{"formula": "tetragonal Mg4As2O", "sg": "I4/mmm, No. 139", "xc": "r²SCAN", "Mg RMS displacement per axis at 298 K [angstrom]": 0.107, "As RMS displacement per axis at 298 K [angstrom]": 0.083, "O RMS displacement per axis at 298 K [angstrom]": 0.106}
{"formula": "orthorhombic Nb3SiC", "sg": "Cmcm, No. 63", "xc": "r²SCAN", "average on-site IFC (Nb) [N/m]": 244, "average on-site IFC (Si) [N/m]": 205, "average on-site IFC (C) [N/m]": 237}
{"formula": "tetragonal Rb3PtH5", "sg": "P4/mbm, No. 127", "case": "conduction electrons", "xc": "HSE06 with spin–orbit coupling", "Seebeck coefficient at 300 K and a carrier concentration of 1e+18 cm⁻³ [uV/K]": -624, "Seebeck coefficient at 300 K and a carrier concentration of 1e+19 cm⁻³ [uV/K]": -426, "Seebeck coefficient at 300 K and a carrier concentration of 1e+20 cm⁻³ [uV/K]": -233, "Seebeck coefficient at 300 K and a carrier concentration of 1e+21 cm⁻³ [uV/K]": -71}
{"formula": "monoclinic NbOI2", "sg": "C2, No. 5", "case": "hole-type charge carriers", "xc": "r²SCAN with spin–orbit coupling", "remark": "The undoped crystal's own electrons and holes change the coefficient by 10 μV/K or more up to 10¹⁹ per cm³ at 900 K, and the second set's often at heavier doping and lower temperature too. Those values, of which some even have their sign reversed, hang on the gap, and on giving electrons and holes the same relaxation time. r2SCAN usually makes a gap too narrow. HSE06 gives these bands a gap of 1.61 eV", "Seebeck coefficient at 300 K and a carrier concentration of 1e+18 cm⁻³ [uV/K]": 657, "Seebeck coefficient at 300 K and a carrier concentration of 1e+19 cm⁻³ [uV/K]": 459, "Seebeck coefficient at 300 K and a carrier concentration of 1e+20 cm⁻³ [uV/K]": 270, "Seebeck coefficient at 300 K and a carrier concentration of 1e+21 cm⁻³ [uV/K]": 107}
{"formula": "tetragonal La8O8Te3Se", "sg": "P4/mmm, No. 123", "xc": "r²SCAN", "remark": "without LO-TO splitting", "maximum zone-center phonon frequency (no LO-TO splitting) [cm^-1]": 529}
{"formula": "hexagonal Tb6FeSb2", "sg": "P-62m, No. 189", "xc": "r²SCAN+rVV10", "percent change in lattice parameter a per 1% change in volume": 0.29, "Δc/c_0 in percent at a ΔV/V_0 of 1%": 0.43}
{"formula": "tetragonal Cu2GaAlS4", "sg": "I-4, No. 82", "xc": "r²SCAN", "largest electro-optic tensor element r_ij [pm/V]": 1.15, "maximum n³r [pm/V]": 19.7, "maximum n³r/ε with ε along the applied field [pm/V]": 2.26}
{"formula": "orthorhombic Mg2VO3", "sg": "Immm, No. 71", "case": "at a temperature of 300 K", "xc": "r²SCAN+U", "phonon frequency below which 50% of the heat is carried [cm^-1]": 133, "phonon frequency below which 90% of the heat is carried [cm^-1]": 315}